Within HSE06, a pair made of interstitial C and substitutional Au (C$_\text{i}$–Au$_\text{Si}$) in Si (elemental silicon) (charge 0, spin 3/2, about Cs symmetry, nucleus: Si with 3 Si at 2.38 to 2.39 Å and 1 Au at 2.53 Å, 5.66 Å from the atom with the most spin) (remark: a state with opposed spins is lower; the ground state is unsure; rough, as it's sensitive to the k-mesh; the isotropic part lacks core polarization) is found to have an isotropic HFCC of ²⁹Si of -15.1 MHz and a silicon-29 dipolar hyperfine coupling constant (A∥ − A$_{iso}$)/2 of -2.65 MHz.
Within PBEsol on HSE06 geometries, a Cr-for-Si substitution (CrSi) in 4H-carborundum (4H polytype, charge -1, spin 3/2, on the quasi-cubic site of Si, about Cs symmetry, nucleus: Si with 4 C at 1.86 to 1.90 Å, 3.05 Å from the atom with the most spin, mean of 2 alike) (remark: the isotropic part lacks core polarization) is found to have an isotropic HFCC of ²⁹Si of -11.1 MHz and a silicon-29 dipolar hyperfine coupling constant (A∥ − A$_{iso}$)/2 of -0.79 MHz.